We ran HSE06 on scandium and vanadium co-doped ZrO2, monoclinic P21/c polymorph, 6.25% and 6.25% of cation sites respectively (cell and ions relaxed to zero stress, single Zr28Sc2V2O64 SQS cell) and found that its average clamped static dielectric constant is 21.1, its lowest principal static dielectric constant at constant strain is 16.3, its intermediate principal value of the clamped static dielectric tensor is 22.1 and its highest principal static k value at fixed strain is 24.9.
When tetragonal (P42/nmc) Hf0.25Zr0.75O2 with Sc on 6.25% of the cation sites and compensating vacancies on 1.56% of the O sites (stress-free, one quasi-random Zr23Hf7Sc2O63 cell) is calculated with r2SCAN+rVV10 (remark: this method missed its lab check), the average clamped static dielectric constant is 45.6, the lowest principal static dielectric constant at constant strain is 19.2, the intermediate principal value of the clamped static dielectric tensor is 57.8 and the highest principal static k value at fixed strain is 59.9.
We ran LDA on P21/c monoclinic Hf0.5Zr0.5O2 with 3.12% Y and 3.12% Ga cation-site substitution and 1.56% compensating O-site vacancies (cell and ions relaxed to zero stress, single Hf15Zr15YGaO63 SQS cell) and found that its average clamped static dielectric constant is 18.5, its lowest principal static dielectric constant at constant strain is 15.7, its intermediate principal value of the clamped static dielectric tensor is 19.3 and its highest principal static k value at fixed strain is 20.5.
When tetragonal (P42/nmc) ZrO2 (clamped to the polar phase's (001) plane at -1% biaxial strain, in its own lowest orientation) is calculated with PBEsol (remark: the same calculation in r2SCAN+rVV10 missed its lab check), the average clamped static dielectric constant is 47.5, the out-of-plane static dielectric constant (constant strain, c axis in plane) is 64.8, the lowest principal static dielectric constant at constant strain is 19.3, the intermediate principal value of the clamped static dielectric tensor is 58.2 and the highest principal static k value at fixed strain is 64.8.
We ran r2SCAN on Fe-doped tetragonal (P42/nmc) ZrO2 with Fe on 6.25% of cation sites and compensating vacancies on 1.56% of O sites (cell and ions relaxed to zero stress, single Zr30Fe2O63 SQS cell) (remark: the same calculation in r2SCAN+rVV10 missed its lab check; the cell is held, and may deform if free) and found that its average clamped static dielectric constant is 53.3, its lowest principal static dielectric constant at constant strain is 19.5, its intermediate principal value of the clamped static dielectric tensor is 63.0 and its highest principal static k value at fixed strain is 77.4.
When Y-doped tetragonal (P42/nmc) ZrO2 with Y on 12.5% of cation sites and compensating vacancies on 3.12% of O sites (on a (001) polar-phase template at +2% epitaxial strain, in its own energetically favored orientation, one Zr28Y4O62 quasirandom configuration) is calculated with r2SCAN (remark: the same calculation in r2SCAN+rVV10 missed its lab check; the tetragonal cell is distorted, and is tetragonal only on average), the average clamped static dielectric constant is 30.8, the out-of-plane static dielectric constant (constant strain, c axis in plane) is 34.0, the lowest principal static dielectric constant at constant strain is 22.0, the intermediate principal value of the clamped static dielectric tensor is 33.9 and the highest principal static k value at fixed strain is 36.6.
When Mg-doped tetragonal (P42/nmc) Hf0.5Zr0.5O2 with Mg on 3.12% of cation sites and compensating vacancies on 1.56% of O sites (on a (111) polar-phase template at +3% epitaxial strain, in its own energetically favored orientation, one Zr16Hf15MgO63 quasirandom configuration) is calculated with r2SCAN+rVV10 (remark: this method missed its lab check; the tetragonal cell is distorted, and is tetragonal only on average), the average clamped static dielectric constant is 30.0, the strain-clamped static relative permittivity normal to the film, c axis at about 55° to the normal is 24.5, the lowest principal static dielectric constant at constant strain is 19.5, the intermediate principal value of the clamped static dielectric tensor is 31.0 and the highest principal static k value at fixed strain is 39.5.
We ran r2SCAN+rVV10 on Co-doped tetragonal (P42/nmc) ZrO2 with Co on 9.38% of cation sites and compensating vacancies on 4.69% of O sites (cell and ions relaxed to zero stress, single Zr29Co3O61 SQS cell) (remark: this method missed its lab check) and found that its average clamped static dielectric constant is 32.8, its lowest principal static dielectric constant at constant strain is 21.4, its intermediate principal value of the clamped static dielectric tensor is 35.1 and its highest principal static k value at fixed strain is 41.9.
We ran r2SCAN on monoclinic (P21/c) Hf0.5Zr0.5O2 with Y on 6.25% of the cation sites, compensating vacancies on 1.56% of the O sites and uncompensated vacancies on 3.12% of the O sites (stress-free, one quasi-random Hf15Zr15Y2O61 cell) (remark: not checked against measurements; only r2SCAN+rVV10 found the lowest electronic state) and found that its average clamped static dielectric constant is 19.6, its average high-frequency dielectric constant ε∞ is 5.14, its lowest principal static dielectric constant at constant strain is 17.8, its intermediate principal value of the clamped static dielectric tensor is 19.9 and its highest principal static k value at fixed strain is 21.2.
We ran LDA on zinc-doped Hf0.5Zr0.5O2 in the polar Pca2_1 phase, Zn on 3.12% of cation sites with compensating V_O on 1.56% of O sites ((001) layer biaxially strained by 0%, one Zr16Hf15ZnO63 quasirandom cell, no configurational averaging) (remark: not checked against measurements) and found that its average clamped static dielectric constant is 23.0, its static dielectric constant normal to the film at fixed strain is 24.3, its average high-frequency dielectric constant ε∞ is 5.29, its κ along the long axis a (static, fixed strain) is 20.0, its low-frequency dielectric constant along [010], clamped cell is 24.7 and its κ along the polar axis c (static, fixed strain) is 24.3.
When the tetragonal polymorph of Hf0.5Zr0.5O2 (P42/nmc) with 6.25% of its cation sites taken by Y and 6.25% by Ta (cell and ions relaxed to zero stress, single Hf14Zr14Y2Ta2O64 SQS cell) is calculated with PBEsol (remark: the same calculation in r2SCAN+rVV10 missed its lab check; linear only in small fields), the average clamped static dielectric constant is 60.0, the lowest principal static dielectric constant at constant strain is 21.6, the intermediate principal value of the clamped static dielectric tensor is 68.9 and the highest principal static k value at fixed strain is 89.4.
We ran r2SCAN+rVV10 on polar orthorhombic (Pca21) ZrO2 with Ga on 6.25% of the cation sites and compensating vacancies on 1.56% of the O sites ((111) film at +3% biaxial strain, one quasi-random Zr30Ga2O63 cell) (remark: not checked against measurements; the polar phase is strongly distorted) and found that its average clamped static dielectric constant is 28.3, its static dielectric constant normal to the film at fixed strain is 27.7, its average high-frequency dielectric constant ε∞ is 4.93, its κ along the long axis a (static, fixed strain) is 21.4, its low-frequency dielectric constant along [010], clamped cell is 29.8 and its κ along the polar axis c (static, fixed strain) is 33.8.
When Al-doped tetragonal (P42/nmc) HfO2 with Al on 6.25% of cation sites and compensating vacancies on 1.56% of O sites (on a (111) polar-phase template at -2% epitaxial strain, in its own energetically favored orientation, one Hf30Al2O63 quasirandom configuration) is calculated with LDA (remark: the same calculation in r2SCAN+rVV10 missed its lab check; the tetragonal cell is distorted, and is tetragonal only on average), the average clamped static dielectric constant is 25.4, the strain-clamped static relative permittivity normal to the film, c axis at about 55° to the normal is 27.3, the lowest principal static dielectric constant at constant strain is 19.2, the intermediate principal value of the clamped static dielectric tensor is 25.7 and the highest principal static k value at fixed strain is 31.3.
We ran PBEsol on SrTiO3 in the perovskite structure with 1 La and 1 Al substituting for Sr and Ti, respectively, per 4 f.u. (lowest-energy site configuration examined, film of (110) orientation biaxially strained to 0%, P1 space group, pseudocubic axes with b ≥ a, single domain at 0 K with the lattice held fixed) (remark: the same calculation in r2SCAN+rVV10 missed its lab check; for one orientation of the dopants; the cell is polar, so this may be a frozen ferroelectric's response; omits the quantum motion that keeps real SrTiO3 non-polar) and found that its average static permittivity ⟨εs⟩ is 108, its total (electronic + ionic) out-of-plane dielectric constant is 118, its total (electronic + ionic) dielectric constant along a is 109, its static permittivity in the b direction is 156 and its static permittivity parallel to the c axis is 59.8.
We ran r2SCAN+rVV10 on t-phase (P42/nmc) HfO2 with an uncompensated O-vacancy concentration of 3.12% of O sites (coherent with the polar phase's (001) plane at 0% biaxial strain, in its own energetically preferred orientation, Hf32O62 simulation cell) (remark: this method missed its lab check; functionals disagree widely) and found that its average clamped static dielectric constant is 82.4, its out-of-plane static dielectric constant (constant strain, c axis in plane) is 117.6, its lowest principal static dielectric constant at constant strain is 17.2, its intermediate principal value of the clamped static dielectric tensor is 102.0 and its highest principal static k value at fixed strain is 128.0.
We ran HSE06 on the tetragonal polymorph of HfO2 (P42/nmc) with 3.12% of its cation sites taken by Si and 3.12% by Ti (cell and ions relaxed to zero stress, single Hf30SiTiO64 SQS cell) (remark: the same calculation in r2SCAN+rVV10 missed its lab check; the tetragonal cell is distorted, and is tetragonal only on average) and found that its average clamped static dielectric constant is 34.6, its lowest principal static dielectric constant at constant strain is 19.3, its intermediate principal value of the clamped static dielectric tensor is 40.7 and its highest principal static k value at fixed strain is 43.9.
When rutile-phase TiO2 with 1 substitutional Hf on the Ti sublattice per 8-formula-unit supercell ((101) epi layer, fully strained to SnO2, sp. gr. P1, ideal rutile a, b, c axes, single domain at 0 K, fixed-strain boundary conditions) is calculated with PBEsol (remark: the same calculation in r2SCAN+rVV10 missed its lab check; for one orientation of the dopants; the cell is polar, so this may be a frozen ferroelectric's response; undoped rutile TiO2 comes out much too soft), the average static permittivity ⟨εs⟩ is 99.5, the total (electronic + ionic) out-of-plane dielectric constant is 126, the total (electronic + ionic) dielectric constant along a is 68.2, the static permittivity in the b direction is 66.8 and the static permittivity parallel to the c axis is 163.
When Gd-doped tetragonal (P42/nmc) ZrO2 with Gd on 6.25% of cation sites and compensating vacancies on 1.56% of O sites (on a (001) polar-phase template at +3% epitaxial strain, in its own energetically favored orientation, one Zr30Gd2O63 quasirandom configuration) is calculated with LDA (remark: the same calculation in r2SCAN+rVV10 missed its lab check; the tetragonal cell is distorted, and is tetragonal only on average), the average clamped static dielectric constant is 30.7, the out-of-plane static dielectric constant (constant strain, c axis in plane) is 29.2, the lowest principal static dielectric constant at constant strain is 19.3, the intermediate principal value of the clamped static dielectric tensor is 28.9 and the highest principal static k value at fixed strain is 44.0.
When anatase TiO2 with 1 Sr for Ti and 2 interstitial H in 16 formula units (lowest arrangement found, stress-free, space group C2, the ideal anatase cell's axes a ≤ b, single domain at 0 K and fixed strain) is calculated with PBEsol (remark: the same calculation in r2SCAN+rVV10 missed its lab check), the average static permittivity ⟨εs⟩ is 40.2, the total (electronic + ionic) dielectric constant along a is 45.9, the static permittivity in the b direction is 45.9 and the static permittivity parallel to the c axis is 28.7.
We ran r2SCAN+rVV10 on tetragonal (P42/nmc) ZrO2 with Ce on 12.5% of the cation sites (clamped to the polar phase's (001) plane at 0% biaxial strain, in its own lowest orientation, one quasi-random Zr28Ce4O64 cell) (remark: this method missed its lab check) and found that its average clamped static dielectric constant is 50.8, its out-of-plane static dielectric constant (constant strain, c axis in plane) is 65.3, its lowest principal static dielectric constant at constant strain is 20.2, its intermediate principal value of the clamped static dielectric tensor is 64.8 and its highest principal static k value at fixed strain is 67.5.
We ran r2SCAN+rVV10 on tetragonal (P42/nmc) HfO2 with Gd on 12.5% of the cation sites, Ti on 6.25% of the cation sites and compensating vacancies on 3.12% of the O sites (stress-free, one quasi-random Hf26Gd4Ti2O62 cell) (remark: this method missed its lab check; the tetragonal cell is distorted, and is tetragonal only on average; nearer to cubic than to tetragonal) and found that its average clamped static dielectric constant is 23.6, its lowest principal static dielectric constant at constant strain is 20.5, its intermediate principal value of the clamped static dielectric tensor is 24.8 and its highest principal static k value at fixed strain is 25.6.
We ran r2SCAN+rVV10 on Hf0.5Zr0.5O2 in the polar orthorhombic (Pca2₁) phase with anion-site N (3.12%) and compensating vacancies on 1.56% of the O sites ((001) layer biaxially strained by 0%, one Hf16Zr16O61N2 quasirandom cell, no configurational averaging) (remark: not checked against measurements) and found that its average clamped static dielectric constant is 22.7, its static dielectric constant normal to the film at fixed strain is 24.0, its average high-frequency dielectric constant ε∞ is 4.97, its κ along the long axis a (static, fixed strain) is 20.1, its low-frequency dielectric constant along [010], clamped cell is 23.9 and its κ along the polar axis c (static, fixed strain) is 24.0.
When strontium and tantalum co-doped ZrO2, monoclinic P21/c polymorph, 3.12% and 6.25% of cation sites respectively (cell and ions relaxed to zero stress, single Zr29Ta2SrO64 SQS cell) is calculated with PBEsol, the average clamped static dielectric constant is 21.3, the lowest principal static dielectric constant at constant strain is 17.2, the intermediate principal value of the clamped static dielectric tensor is 22.4 and the highest principal static k value at fixed strain is 24.5.
We ran r2SCAN on tetragonal (P42/nmc) ZrO2 with Ce on 6.25% of the cation sites, the dopants occupying adjacent cation planes in turn, normal to the c axis of the polar phase (σ = 0, Zr30Ce2O64 supercell) (remark: the same calculation in r2SCAN+rVV10 missed its lab check) and found that its average clamped static dielectric constant is 55.9, its lowest principal static dielectric constant at constant strain is 19.2, its intermediate principal value of the clamped static dielectric tensor is 72.9 and its highest principal static k value at fixed strain is 75.7.
When polar orthorhombic (Pca21) Hf0.5Zr0.5O2 with Yb on 6.25% of the cation sites and compensating vacancies on 1.56% of the O sites (stress-free, one quasi-random Hf15Zr15Yb2O63 cell) is calculated with r2SCAN, the average clamped static dielectric constant is 23.3, the κ along the long axis a (static, fixed strain) is 20.2, the low-frequency dielectric constant along [010], clamped cell is 24.8 and the κ along the polar axis c (static, fixed strain) is 25.0.
When polar orthorhombic (Pca21) ZrO2 with Gd on 12.5% of the cation sites, Ge on 6.25% of the cation sites and compensating vacancies on 3.12% of the O sites (stress-free, one quasi-random Zr26Gd4Ge2O62 cell) is calculated with r2SCAN (remark: the polar phase is strongly distorted), the average clamped static dielectric constant is 33.1, the κ along the long axis a (static, fixed strain) is 22.3, the low-frequency dielectric constant along [010], clamped cell is 29.4 and the κ along the polar axis c (static, fixed strain) is 47.4.
When P21/c ZrO2 with 6.25% of the cations replaced by Pr, charge-balanced by O vacancies at 1.56% site concentration (cell and ions relaxed to zero stress, single Zr30Pr2O63 SQS cell) is calculated with r2SCAN+rVV10, the average clamped static dielectric constant is 20.3, the lowest principal static dielectric constant at constant strain is 16.8, the intermediate principal value of the clamped static dielectric tensor is 21.4 and the highest principal static k value at fixed strain is 22.8.
When Pca2_1 HfO2:V with 12.5% V and 3.12% charge-compensating vacancies, both on the cation sublattice (cell and ions relaxed to zero stress, single Hf27V4O64 SQS cell) is calculated with HSE06, the average clamped static dielectric constant is 26.4, the κ along the long axis a (static, fixed strain) is 20.6, the low-frequency dielectric constant along [010], clamped cell is 27.6 and the κ along the polar axis c (static, fixed strain) is 31.1.
When t-phase (P42/nmc) Hf0.5Zr0.5O2 with an uncompensated O-vacancy concentration of 1.56% of O sites (on a (111) polar-phase template at +2% epitaxial strain, in its own energetically favored orientation, one Hf16Zr16O63 quasirandom configuration) is calculated with LDA (remark: the same calculation in r2SCAN+rVV10 missed its lab check; the tetragonal cell is distorted, and is tetragonal only on average), the average clamped static dielectric constant is 39.9, the strain-clamped static relative permittivity normal to the film, c axis at about 55° to the normal is 29.1, the lowest principal static dielectric constant at constant strain is 18.9, the intermediate principal value of the clamped static dielectric tensor is 37.8 and the highest principal static k value at fixed strain is 63.0.
We ran LDA on polar o-Hf0.5Zr0.5O2 co-doped on the cation sublattice with Lu (6.25%) and Ta (6.25%) (cell and ions relaxed to zero stress, single Hf14Zr14Lu2Ta2O64 SQS cell) and found that its average clamped static dielectric constant is 23.0, its κ along the long axis a (static, fixed strain) is 20.4, its low-frequency dielectric constant along [010], clamped cell is 25.5 and its κ along the polar axis c (static, fixed strain) is 23.0.
When Y-doped tetragonal (P42/nmc) ZrO2 with Y on 6.25% of cation sites and compensating vacancies on 1.56% of O sites (on a (001) polar-phase template at -2% epitaxial strain, in its own energetically favored orientation, one Zr30Y2O63 quasirandom configuration) is calculated with r2SCAN+rVV10 (remark: this method missed its lab check), the average clamped static dielectric constant is 34.5, the out-of-plane static dielectric constant (constant strain, c axis in plane) is 43.3, the lowest principal static dielectric constant at constant strain is 20.8, the intermediate principal value of the clamped static dielectric tensor is 38.4 and the highest principal static k value at fixed strain is 44.2.
We ran r2SCAN on monoclinic (P21/c) Hf0.5Zr0.5O2 with Ge on 6.25% of the cation sites (clamped to the polar phase's (001) plane at +2% biaxial strain, in its own lowest orientation, one quasi-random Hf15Zr15Ge2O64 cell) (remark: not checked against measurements) and found that its average clamped static dielectric constant is 19.4, its strain-clamped static permittivity along the film normal, with both the long axis and the twofold axis in the plane of the film is 21.6, its average high-frequency dielectric constant ε∞ is 4.66, its lowest principal static dielectric constant at constant strain is 16.7, its intermediate principal value of the clamped static dielectric tensor is 19.8 and its highest principal static k value at fixed strain is 21.7.